Computed values

| Crystal | Space group | Case | Method | Result |
|---|---|---|---|---|
| BiCo2O6 | P-31m, #162 | (11-20)-oriented surface, thickness t = 7.3 Å | DFT (r2SCAN) | mean NN distance 1.825 angstrom; distance between the top and bottom atomic planes of the slab 6.870 angstrom; separation of the closest pair of atoms 1.655 angstrom |
| SnAgAu2 | P4/mmm, #123 | Pd atom occupying an Ag lattice site (Pd_{Ag}), substitution level 1/8 | DFT (r2SCAN) | near-Fermi-level density of states (DOS, window half-width ≈ 0.4 eV) 0.292 states/eV per atom |
| ordered Sr2Al0.5Ga2.5 | Amm2, #38 | - | hybrid DFT (HSE06) | near-Fermi-level density of states (DOS, window half-width ≈ 0.4 eV) 0.461 states/eV per atom |
| TiSnS4 | C2/m | - | DFT-LDA | near-Fermi-level density of states (DOS, window half-width ≈ 0.4 eV) 0.259 states/eV per atom |
| ordered HfSi0.5Ge0.5 | P4/mmm, #123 | - | DFT (r2SCAN) | bulk modulus B 124 GPa |
| V2NbMoTe8 | Pmm2 | - | r2SCAN+rVV10 | calculated bandgap energy 0.0 eV |
| PtLa3Te2 | - | (100) thin film, thickness: approx. 9 Å, indexing: ordered cell, substitution: S for outermost Te | HISS | workfunction 2.7 eV |
| Pt4RhTa5 | P4/mmm, #123 | (101)-oriented surface, thickness t = 11.1 Å | BLYP | workfunction 4.3 eV |
| Nb3ZrC4 | R-3m, #166 | Si atom occupying a C lattice site (Si_{C}) (next to 3 Nb and 3 Zr), substitution level 1/16 | DFT (PBEsol) | near-Fermi-level density of states (DOS, window half-width ≈ 0.4 eV) 0.340 states/eV per atom |
| K2BC3N3 | Fdd2, #43 | (010)-oriented surface, thickness t = 10.0 Å | DFT (r2SCAN) | surface energy γ 0.2 J m⁻² |
| Al3Pd5 | P6_3/mcm, #193 | neutral vacant Al site (Vac_{Al}), simulation box of 32 atoms | vdW-DF3-opt1 | near-Fermi-level density of states (DOS, window half-width ≈ 0.4 eV) 0.384 states/eV per atom |
| TlAsF6 | R-3, #148 | (11-20)-oriented surface, thickness t = 7.6 Å | hybrid DFT (HSE06) | calculated bandgap energy 6.8 eV |
| AlInPSb | Cc, #9 | (010)-oriented surface, thickness t = 12.7 Å | PET-OMat-S (machine-learned potential) | surface energy γ 0.5 J m⁻² |
| Pd3As2 | Ibam, #72 | - | DFT (PBEsol) | atomic volume 16 Å^3/atom |
| HfSnS4 | Imma | In substituting for Hf, 1 in 4 | MACE-MPA-0 (machine-learned potential) | substitutional energy 4.0 eV |
| Ga2In5N7 | I-4m2, #119 | As atom occupying a N lattice site (As_{N}) (site 1 of 4), 7.14% As-doped | hybrid DFT (HSE06) | calculated gap between the highest occupied and lowest unoccupied levels 0.141 eV |